Simulation summary

1. NiFe intermetallic in P4/nmm, (100) face, slab thickness = 7.3 Å: PBEsol WF 4.35 eV
2. RbMo3S3 in P63/m: AM05 calculated highest occupied to lowest unoccupied eigenvalue gap 0.000 eV
3. AgCu2 intermetallic in Cm, neutral antisite Cu on the Ag sublattice (site 1 of 3), 36-atom supercell: PBEsol DOS within ~0.4 eV of EF 0.299 states/eV per atom
4. Y2Ge3N4O3, (100) slab, ≈8-Å-thick layer with the outermost N substituted by Sb, indices in the ordered crystal's lattice basis: HSE03 ionization potential 4.32 eV
5. Ti2TaMo3 intermetallic in P4mm, (110) face, slab thickness = 6.7 Å: BEEF-vdW WF 4.72 eV
6. InGa4AlSb6 in Cm, (010) surface, 19.6 Å film: r2SCAN calculated E_gap 0.92 eV
7. rubidium cadmium tin chloride Rb2CdSnCl6 in R-3, (10-10) face, slab thickness = 6.6 Å: r2SCAN ionization potential 5.83 eV
8. Hf3ZrFe4Cu2 intermetallic in P1: HSE06 calculated E_gap 0.00 eV
9. Zn3Hg4STe6 in Cm: PBEsol formation energy from the elements -0.27 eV per atom
10. Y6PtZn5 intermetallic in Cmmm, (010) face, slab thickness = 14.9 Å: r2SCAN+SOC DOS within ~0.2 eV of EF 0.632 states/eV per atom
11. 3R-CuAlO2, Re atom occupying a Cu lattice site, sublattice concentration 1/16: MACE-MPA-0 (machine-learned potential) substitution energy E_sub 2.83 eV
12. WNi2 intermetallic, (110) slab, thickness ≈ 11 Å, indexed as {111} in the underlying cubic cell, Fe substituted for the outermost Ni: PBEsol WF 5.26 eV
13. Nb6Mo5Mn intermetallic in Immm, (001) face, slab thickness = 20.2 Å: HISS calculated E_gap 0.00 eV
14. Sr2AgAl in P21/m, (010) surface, 7.0 Å film: PBEsol calculated E_gap 0.00 eV
15. Sc2Bi in P4/nmm: PBEsol DOS within ~0.4 eV of EF 0.897 states/eV per atom
16. calcium rhodium gallium germanide CaRh2GaGe in I4mm, Zn atom occupying a Ga lattice site, sublattice concentration 1/5: r2SCAN+SOC (remark: doubtful: it includes the strain energy of another functional's geometry) substitution energy E_sub 0.86 eV
17. calcium rhodium indium germanide Ca3RhIn3Ge2 in P-62m: MACE-MPA-0 (machine-learned potential) isotropic shear modulus μ (Hill approximation) 33.47 GPa, E_VRH 84.15 GPa, elastic stiffness coefficient c11 95.51 GPa, elastic stiffness coefficient c12 34.48 GPa, elastic stiffness coefficient c13 41.81 GPa, elastic stiffness coefficient c33 92.98 GPa
18. ilmenite-type ZnGeO3 in R-3, Nb substituting for Ge, 12.5% Nb: HSE06 calculated maximum bandgap in the neighbourhood of the Fermi energy 3.438 eV, calculated highest occupied to lowest unoccupied eigenvalue gap 0.990 eV, total spin moment per cell 1 μ_B, highest spin magnetic moment among all atomic sites 0.552 μ_B
19. LaCuGa intermetallic in P31m: r2SCAN+SOC DOS within ~0.4 eV of EF 0.541 states/eV per atom
20. zirconium rhodium silicide Zr2Rh3Si in R-3m, As atom occupying a Si lattice site, sublattice concentration 1/4: HSE06 DOS within ~0.4 eV of EF 0.467 states/eV per atom
21. MgCdSSe in Pm, neutral vacant Se site (next to 3 Cd and 1 Mg), 32-atom host supercell, chemical potentials taken from the elemental phases: PBEsol formation energy 2.76 eV
22. Cs4RhO4 in C2/m, (010) surface, 9.9 Å film: r2SCAN magnetization M 0.33 μB/atom
23. hafnium zirconium titanium telluride HfZrTiTe6 in P3m1, Ta atom occupying a Hf lattice site, sublattice concentration 1/4: HSE06+D3(BJ) DOS within ~0.4 eV of EF 0.282 states/eV per atom
24. RhNi2Al3 intermetallic in P4/mmm: r2SCAN DOS within ~0.2 eV of EF 0.362 states/eV per atom
25. yttrium tungsten boride YWB4 in Pbam, Zr atom occupying an Y lattice site, sublattice concentration 1/8: r2SCAN length of lattice vector a 6.009 Å, unit cell dimension b 11.62 Å, unit cell dimension c 3.609 Å, mean distance between the dopant and its 18 nearest neighbours 2.816 Å, ΔV/V (per-atom volumes) -0.896 %
26. radium indium phosphide RaIn2P2 in P6_3/mmc, Cd atom occupying an In lattice site, sublattice concentration 1/12: CAM-B3LYP (remark: doubtful) total spin moment per cell 0.500 μ_B, highest spin magnetic moment among all atomic sites 0.122 μ_B
27. cesium mercury gallium telluride CsHg2GaTe4 in I222, (001) face, slab thickness = 18.9 Å: rMS-RPBEl ionization potential 5.29 eV
28. Zr2Si in P-62m, (10-10) surface, 19.0 Å film: rMS-RPBEl (remark: doubtful: it includes the strain energy of another functional's geometry) surface energy 1.94 J/m²
29. B1 NaCl(001) surface, slab thickness = 5.6 Å: PBEsol+D3(BJ) conduction band minimum below the vacuum level 1.66 eV [measured: NaCl (Fm-3m): electron affinity 0.5 eV (single crystal, from Ag vacuum threshold minus Ag contact barrier, internal photoemission threshold)]
30. K2OsO2Cl4(101) surface in I4/mmm, slab thickness = 16.3 Å: LDA (remark: doubtful: it includes the strain energy of another functional's geometry) surface energy 0.14 J/m²
31. Ba6PtAu2Zn intermetallic in R3, neutral vacant Au site (next to 6 Ba and 1 Pt), 30-atom supercell: r2SCAN average outward breathing displacement of the defect's nearest neighbours 0.029 Å, maximum host-atom displacement 0.089 Å
32. indium gallium aluminum nitride InGaAl3N5 in Cm, C atom occupying a N lattice site (next to 2 Al, 1 Ga and 1 In), sublattice concentration 1/15: HSE06 (remark: doubtful) calculated highest occupied to lowest unoccupied eigenvalue gap 1.144 eV